Calculated properties

crystal; space group; system; method; remark; result
α-silver gallium oxide; R-3m; (01-12) facet, top layer O, then AgGa, from the bulk band edges; HSE06; -; electron affinity 4.29 eV
TiAuIn; F-43m; (100) surface, ending in TiIn over Au, from the bulk band edges; HSE06; -; electron affinity 4.01 eV
Cu2La2O5; Pbam; (010) facet, top layer O, then La; r2SCAN; -; theoretical gap at face 0.87 eV
PtFeTi2Sb2; I-42d; Pt vacancy defect, under the most favorable growth conditions for the defect; r²SCAN with HSE06 band edges; further charges may be stable; formation energy with Fermi level in mid gap 1.07 eV
Sr2BaO3; Immm; (103) facet, top layer Sr2BaO3, then Sr2BaO3, from the bulk band edges; HSE06; -; electron affinity 0.12 eV
ZnPtCoTi; F-43m; (111) facet, top layer Zn, then Pt; r2SCAN; -; work function 4.68 eV
SnAg3; Imm2; (101) facet, top layer AgSn, then 2 Ag; r2SCAN; -; work function 4.43 eV
Bi2Th; P4/nmm; (001) facet, top layer Bi, then Th; r²SCAN+rVV10; -; work function 4.71 eV
hafnium oxide (HfO2); -; Al–vacancy pair moving on the Hf sublattice, monoclinic, q = -5; HSE06; "The guest and the vacancy have formal charges of one sign, so they may repel, and be kept together only by the definition; this method missed its lab check"; migration barrier (along [0 0 1]) 2.15 eV
YSi3N5; P2_12_12_1; Si-on-N antisite defect, 4a site, fractional coordinates 0.18, 0.7, 0.7, growth limit where the defect forms most readily; r²SCAN with HSE06 band edges; further charges may be stable; formation energy with Fermi level in mid gap 4.12 eV
Au2SrP4; Fddd; (013) facet, top layer P, then P and SrAu2; r2SCAN; -; outer atoms move out from slab middle (P) -0.24 Å
Pt3Ge; I4/mcm; (001) facet, top layer PtGe, then 2 Pt; r2SCAN; -; work function 4.87 eV
MgCd2ZnTe4; I-4; -; r²SCAN+rVV10; -; "energy above hull 8 meV/atom; cohesive energy 2.66 eV/atom; density 5.26 g/cm³; formation energy with spin-orbit coupling -0.633 eV/atom"
wilhelmkleinite (ZnFe2As2O10H2); -; (011) facet, top layer O, then a half layer of Zn and OH, from the bulk band edges; HSE06; -; ionization energy 8.85 eV
Sc2ZnO4 spinel; -; Dy atom occupying a Sc lattice site; r²SCAN with HSE06 band edges; 4f levels left out; "transition level above valence band (+1/0) 0.24 eV; transition level below conduction band (+1/0) 4.64 eV"
GaZnLa3Se7; P6_3; Al atom occupying a Zn lattice site, under the most favorable growth conditions for the defect; r²SCAN+rVV10 with HSE06 band edges; -; formation energy with Fermi level in mid gap 0.92 eV